{"compound": "transition state for H penetration into the Ru(0001) surface", "system": "the most weakly bound atom of an adsorbed layer of 10.5 H atoms/nm² (6 per cell), with the others left on the surface, between its most stable site up to 2.15 Å deep and that 2.15 to 4.3 Å deep", "method": "rev-vdW-DF2", "lower of the two H vibrational frequencies perpendicular to the path (host atoms fixed) [cm^-1]": 1792, "vibrational wavenumber of H in the frozen host (upper of two modes normal to the path) [cm^-1]": 1797}
{"compound": "H adsorbed on Al-terminated Al3Ta(110)", "system": "least tightly bound of 7 adsorbed H per cell (10.0 per nm²), on its energetically most favorable site, with the others kept on the surface", "method": "rev-vdW-DF2", "H vibrational frequency (lowest of three modes, frozen lattice) [cm^-1]": 564, "middle of the three vibrational frequencies of H (host atoms fixed) [cm^-1]": 867, "H vib. freq. (fixed host, max. of 3 modes) [cm^-1]": 1142}
{"compound": "surface-bound H atom on a slab of IrAl(110) with Al and Ir in the top layer", "system": "least tightly bound of 5 adsorbed H per cell (9.8 per nm²), on its energetically most favorable site, with the others kept on the surface", "method": "rev-vdW-DF2", "H vibrational frequency (lowest of three modes, frozen lattice) [cm^-1]": 498, "middle of the three vibrational frequencies of H (host atoms fixed) [cm^-1]": 655, "H vib. freq. (fixed host, max. of 3 modes) [cm^-1]": 1962}
{"compound": "interstitial hydrogen just below the molybdenum (110) surface", "system": "6 H* per cell, areal density 10.7 nm⁻², weakest-binding one moved to its minimum-energy site 2.15–4.3 Å under the surface, other H* staying adsorbed", "method": "rev-vdW-DF2", "H vibrational frequency (lowest of three modes, frozen lattice) [cm^-1]": 1014, "middle of the three vibrational frequencies of H (host atoms fixed) [cm^-1]": 1477, "H vib. freq. (fixed host, max. of 3 modes) [cm^-1]": 1514}
{"compound": "additional H atom in a-Mo2C", "system": "most stable position in a single cell, molybdenum neighbors at 1.88, 2.01, 2.11 and 2.12 Å", "method": "DFT (r2SCAN)", "remark": "a learned potential made the glass", "H vibrational frequency (frozen host, lowest of three modes) [cm^-1]": 662, "H vibrational frequency (host atoms fixed, middle of three modes) [cm^-1]": 927, "ω_max of the three H vibrational modes in the frozen-host approximation [cm^-1]": 1304}
{"compound": "atomic H on the Ni-terminated δ-Ni2Si(100) surface", "system": "axes b < a < c, 1.9 H atoms/nm², most stable site", "method": "rev-vdW-DF2", "H vibrational frequency (lowest of three modes, frozen lattice) [cm^-1]": 288, "middle of the three vibrational frequencies of H (host atoms fixed) [cm^-1]": 1049, "H vib. freq. (fixed host, max. of 3 modes) [cm^-1]": 1288}
{"compound": "atomic H on the Al-terminated γ-TiAl(110) surface", "system": "indices of the four-atom cell, 1.5 H atoms/nm², most stable site", "method": "rev-vdW-DF2", "H vibrational frequency (lowest of three modes, frozen lattice) [cm^-1]": 638, "middle of the three vibrational frequencies of H (host atoms fixed) [cm^-1]": 997, "H vib. freq. (fixed host, max. of 3 modes) [cm^-1]": 1227}
{"compound": "TS geometry for migration of atomic hydrogen into the NiSi2(111) surface terminated by Si", "system": "9.8 hydrogen adatoms per square nanometer (5 per cell), all left on the surface but the most weakly bound, which is between its best surface site and its best buried site no deeper than 2.58 Å", "method": "rev-vdW-DF2", "lower of the two H vibrational frequencies perpendicular to the path (host atoms fixed) [cm^-1]": 646, "vibrational wavenumber of H in the frozen host (upper of two modes normal to the path) [cm^-1]": 1785}
{"compound": "atomic H on the stepped Ir(211) surface", "system": "1.4 H/nm², most stable site", "method": "rev-vdW-DF2", "H vibrational frequency (lowest of three modes, frozen lattice) [cm^-1]": 414, "middle of the three vibrational frequencies of H (host atoms fixed) [cm^-1]": 921, "H vib. freq. (fixed host, max. of 3 modes) [cm^-1]": 1369}
{"compound": "an extra H atom in amorphous Ta50N32O18", "system": "in one cell, at the most stable site, with nearby atoms Ta 2.00, Ta 2.03, Ta 2.03 Å away", "method": "DFT (r2SCAN)", "remark": "a learned potential made the glass", "H vibrational frequency (frozen host, lowest of three modes) [cm^-1]": 830, "H vibrational frequency (host atoms fixed, middle of three modes) [cm^-1]": 1216, "ω_max of the three H vibrational modes in the frozen-host approximation [cm^-1]": 1390}